{"formula": "amorphous In-Ga-Zn oxide (In:Ga:Zn = 5:1:6)", "case": "O atom (bonded to 1 In, 1 Ga and 2 Zn; 2.70 Å from the defect) at an O vacancy holding one H (charge +1; as H on metal; the missing O was bonded to 2 In and 2 Zn; nearest metals In at 1.8 Å, In at 2.1 Å, Zn at 2.4 Å, Zn at 2.7 Å and Zn at 2.9 Å)", "xc": "HSE06 on r2SCAN geometries", "remark": "such values missed their lab check; a learned potential made the glass; includes a lasting rearrangement of the glass", "quadrupole coupling C_Q of ¹⁷O [MHz]": -2.65}
{"formula": "TiN", "sg": "Fm3̄m, #225", "case": "Mo randomly substituted for Ti, 2.9 per 100 lattice sites, or 6% of the Ti sites, atoms at rest, averaged over directions", "xc": "PBEsol + Kubo-Greenwood", "residual resistivity [μΩ cm]": 18.2, "residual resistivity per defect concentration [μΩ cm per % of sites]": 6.3}